Calculated properties

| compound | symmetry | case | functional | Ga-N bond length (most elongated bond of this type) under a tensile strain of 0% [Å] | Ga-N bond length (most elongated bond of this type) under a tensile strain of 1% [Å] | Ga-N bond length (most elongated bond of this type) under a tensile strain of 2.5% [Å] | Ga-N bond length (most elongated bond of this type) under a tensile strain of 5% [Å] | Ga-N bond length (most elongated bond of this type) under a tensile strain of 7.5% [Å] | Ga-N bond length (most elongated bond of this type) under a tensile strain of 10% [Å] |
|---|---|---|---|---|---|---|---|---|---|
| GaN | P63mc | ordered alloy with Al on 1 of 2 Ga sites, wurtzite structure, neutral GaAlN2 cell of symmetry P3m1, Al fills whole (0001) planes, in tension along [0001], other stresses relaxed | DFT-r2SCAN | 1.965 | 1.975 | 1.992 | 2.027 | 2.067 | 2.128 |